At the DFT-r2SCAN level, Ca8Mg2Ni (C2/m, No. 12) shows a ΔH_f of 0.0 eV atom⁻¹.